Calculations on RbCr5Te8 (space group C2/m) with HSE06 yield a theoretical band gap of 0.0 eV.

With r²SCAN+U, we obtain for hexagonal NpLaBr6 (space group P-6) a theoretical minimum direct band gap of 2.78 eV and a theoretical band gap with SOC of 2.48 eV.

Calculations on trigonal Ga3AgSc2 (space group P3m1) with r2SCAN yield a first-neighbor distance r(Ag–Ga) of 2.56 Å, a first-neighbor distance r(Ga–Ga) of 2.60 Å, a first-neighbor distance r(Sc–Ag) of 2.84 Å and a first-neighbor distance r(Sc–Ga) of 2.86 Å.

With r²SCAN+rVV10, we obtain for orthorhombic CaNaK2Br5 (space group Cmc2_1) a main component Vzz of the EFG tensor at Na of -1.01 ×10²¹ V/m², a Na quadrupolar asymmetry parameter ηQ of 0.82, an absolute value of the nuclear quadrupole coupling constant of sodium of 2.54 MHz, a Na NQR frequency ν_NQR (highest line) of 1.41 MHz, a main component Vzz of the EFG tensor at Ca of 1.18 ×10²¹ V/m² and a Ca quadrupolar asymmetry parameter ηQ of 0.92.

Calculations on CaAg2GeF8 (space group P2/m) with r2SCAN yield a VB1–VB2 splitting of 0.11 eV.

With r²SCAN+rVV10, we obtain for monoclinic C6H10O6 (space group C2) a theoretical band gap of 4.7 eV.

Calculations on monoclinic Sc2Cu2Ge4O13 (space group P2_1/m) with r²SCAN+U yield an absolute value of the nuclear quadrupole coupling constant of scandium of 16.3 MHz and a Sc NQR frequency ν_NQR (highest line) of 3.24 MHz.

With r2SCAN, we obtain for tetragonal ZnAgPt6 (space group P4/mmm) a density of states at the Fermi level with spin-orbit coupling of 0.77 per eV per atom.

Calculations on orthorhombic GaYLaGe (space group Amm2) with r2SCAN yield an absolute value of the nuclear quadrupole coupling constant of germanium of 23.6 MHz and a Ge NQR frequency ν_NQR (highest line) of 3.62 MHz.

With r2SCAN, we obtain for cubic Al2IrFe (space group Fm-3m) a 3d-projected local density of states at the Fermi level per eV per iron atom of 1.55, a 5d-projected local density of states at the Fermi level per eV per iridium atom of 0.36 and a 3p-projected local density of states at the Fermi level per eV per aluminum atom of 0.12.

Calculations on triclinic TaCuO3F (space group P-1) with r²SCAN+U yield a site-averaged Cu spin moment (incl. induced contributions) of 1 μB.

With r²SCAN+rVV10, we obtain for orthorhombic NH4CdPO4·H2O (space group Pnma) a first-neighbor distance r(H–O) of 0.98 Å, a first-neighbor distance r(N–H) of 1.03 Å, a first-neighbor distance r(P–O) of 1.52 Å and a first-neighbor distance r(Cd–O) of 2.22 Å.

With r2SCAN, we obtain for trigonal Y3SbS2 (space group P-3m1) a ρ × λ (worst axis) of 34.8 ×10⁻¹⁶ Ω m².

With HSE06+SOC, we obtain for tetragonal ZnBeGe2As4 (space group I-42m) a mh* in the heaviest direction of 0.41 m0, a DOS effective mass m*_DOS (holes) of 0.25 m0 and a valence band effective density of states Nv at room temperature of 3.2e+18 cm^-3.

Calculations on rhombohedral DyPr3Cs4S8 (space group R-3m) with r²SCAN+rVV10 shifted to the HSE06 gap yield a refractive index n (λ → ∞) of 2.18, an electronic dielectric constant of 4.76, a 589 nm refractive index of 2.29, an optical birefringence (λ → ∞) of 0.077, an optical anisotropy Δn (589 nm) of 0.098 and a V-number of 13.

Calculations on elpasolite YbKCs2F6 with r2SCAN yield a first-neighbor distance r(Yb–F) of 2.14 Å, a first-neighbor distance r(K–F) of 2.55 Å and a first-neighbor distance r(Cs–F) of 3.32 Å.

With r2SCAN, we obtain for tetragonal GaPtPd6 (space group P4/mmm) an optical absorption per unit volume of a small spherical particle in water between 400 and 700 nm of 17 μm²/μm³ and an optical absorption per unit volume of a small spherical particle in water between 700 and 1350 nm of 3.2 μm²/μm³.

Calculations on hexagonal In3Pd2Ca3Ge (space group P-62m) with r2SCAN yield a reflectivity for light of wavelength 450 nm of 56 %, a reflectivity for light of wavelength 550 nm of 58 %, a reflectivity for light of wavelength 633 nm of 54 % and a reflectivity for light of wavelength 650 nm of 55 %.

With r²SCAN+rVV10, we obtain for triclinic MoO3Cl (space group P1) a heat of formation of -1.6 eV/atom.

Calculations on tetragonal CuNi2Ti2 (space group P4/mbm) with r2SCAN yield a reflectivity for light of wavelength 450 nm of 57 %, a reflectivity for light of wavelength 550 nm of 55 %, a reflectivity for light of wavelength 633 nm of 56 % and a reflectivity for light of wavelength 650 nm of 55 %.

With HSE06, we obtain for monoclinic VCeO4F (space group C2/m) a theoretical band gap of 3.0 eV.

With r2SCAN, we obtain for triclinic Ga2MnSe2S2 (space group P1) a density-of-states mass of conduction electrons of 1.3 m0, an effective density of states in the conduction band at room temperature of 3.8e+19 cm^-3, an energy offset of the next same-spin conduction band of 0.06 eV, a hole effective mass mp* of 1.9 m0, a DOS effective mass m*_DOS (holes) of 2.6 m0 and a valence band effective density of states Nv at room temperature of 1e+20 cm^-3.

With r²SCAN+U, we obtain for NpSnCl6 (space group R-3) a magnetic moment of 0.4 μ_B/atom.

Calculations on TiBiSb (space group Ima2) with r2SCAN yield an atomic volume of 23 Å3/atom.

Calculations on tetragonal Ga2ZnAgSr (space group I-4m2) with r2SCAN yield a D(EF) of 0.44 per eV per atom.

Calculations on La2SnBr8 (space group C2/m) with r²SCAN+rVV10 shifted to the HSE06 gap yield a 589 nm refractive index for polarization 38° off the c-axis of 2.09, an index of refraction for b-polarized light (589 nm) of 2.25 and a principal refractive index at 589 nm (39° from a) of 2.28.

Calculations on cubic Mn2CuSe2S2 (space group F-43m) with r2SCAN yield a 3d-projected local density of states at the Fermi level per eV per copper atom of 0.23, a 3d-projected local density of states at the Fermi level per eV per manganese atom of 0.33, a 4p-projected local density of states at the Fermi level per eV per selenium atom of 0.38 and a 3p-projected local density of states at the Fermi level per eV per sulfur atom of 0.37.

With r2SCAN, we obtain for tetragonal PtCo3 (space group I4/mmm) a normalized volume derivative of the magnetic moment, (V/M)(dM/dV) of 0.42 and a bulk modulus of 208 GPa.

Calculations on tetragonal Cu2BiNaF8 (space group I422) with r²SCAN+U yield an occupation n_6s per Bi atom of 1.9, a centre of gravity of the occupied Bi 6s states with respect to the top of the valence band of -6.95 eV, an occupation n_6p per Bi atom of 0.9, a centre of gravity of the occupied Bi 6p states with respect to the top of the valence band of -4.07 eV, an occupation n_3d per Cu atom of 9.1 and a centre of gravity of the occupied Cu 3d states with respect to the top of the valence band of -2.73 eV.

Calculations on trigonal Pt3HfMg2 (space group P-3m1) with r2SCAN yield a mean Mg Bader volume of 5.3 Å³, a mean Hf Bader volume of 12.2 Å³ and a mean Pt Bader volume of 25.7 Å³.

With r²SCAN+U, we obtain for AgCoIrF6 (space group P-31c) a shear modulus μ of 14.9 GPa, a Young's modulus of 40.9 GPa, a ν of 0.37, a crystal density of 6.08 g/cm^3, a bulk modulus of 46.3 GPa and a universal anisotropy index A^U of 1.1.

With r2SCAN, we obtain for monoclinic GaSr2AsN (space group P2_1/m) a D(EF) of 0.25 per eV per atom.